Calculated properties

* PdPt$_2$B$_2$ in Cc, no. 9: r²SCAN Pd 4d partial density of states at the Fermi level per eV per Pd atom 0.098, Pt 5d partial density of states at the Fermi level per eV per Pt atom 0.099, B 2p partial density of states at the Fermi level per eV per B atom 0.10